First-principles data

When SrMg2Ga2N4 (P4/m) is calculated with r2SCAN, the rigidity modulus is 70 GPa and the elastic modulus is 179 GPa. We ran r²SCAN+U+rVV10 on monoclinic Mg4FeO5 (C2/m, monoclinic) and found that its rigidity modulus is 91 GPa and its elastic modulus is 231 GPa. We ran r²SCAN+rVV10 on rhombohedral NaAsF6 (R-3, rhombohedral) and found that its rigidity modulus is 13 GPa and its elastic modulus is 31 GPa. We ran r²SCAN+rVV10 on C49 HfGe2 and found that its rigidity modulus is 78 GPa and its elastic modulus is 194 GPa. When triclinic La4ReSi5O18 (P1, triclinic) is calculated with r2SCAN, the rigidity modulus is 28 GPa and the elastic modulus is 74 GPa. When Ba3CaZr4O12 (I4mm) is calculated with r²SCAN+rVV10, the rigidity modulus is 91 GPa and the elastic modulus is 227 GPa. We ran PBEsol on orthorhombic HfMoGe (Pnma, orthorhombic) and found that its rigidity modulus is 100 GPa and its elastic modulus is 254 GPa. When trigonal ScTa2S6 (P-31m, trigonal) is calculated with r²SCAN+rVV10, the rigidity modulus is 30 GPa and the elastic modulus is 73 GPa. When ZrTi5C3 (C2/m) is calculated with r2SCAN, the rigidity modulus is 106 GPa and the elastic modulus is 267 GPa. We ran r2SCAN on monoclinic CeRuGa2 (P21/m, monoclinic) and found that its rigidity modulus is 46 GPa and its elastic modulus is 122 GPa. We ran r2SCAN on rhombohedral Ba16Zr3Ti12WO48 (R3m, rhombohedral) and found that its rigidity modulus is 86 GPa and its elastic modulus is 213 GPa. We ran r²SCAN+rVV10 on MoSi2-type Zr2Pd and found that its rigidity modulus is 52 GPa and its elastic modulus is 138 GPa. When Zn2As2O7 (C2/c) is calculated with r2SCAN, the rigidity modulus is 41 GPa and the elastic modulus is 106 GPa. When Ti5NbC3 (C2/m) is calculated with r2SCAN, the rigidity modulus is 52 GPa and the elastic modulus is 141 GPa. We ran r²SCAN+rVV10 on tetragonal Ag3SiSe4 (I-42m, tetragonal) and found that its rigidity modulus is 9 GPa and its elastic modulus is 26 GPa. We ran r2SCAN on triclinic Cd16FeSi15N32 (P1, triclinic) and found that its rigidity modulus is 84 GPa and its elastic modulus is 219 GPa.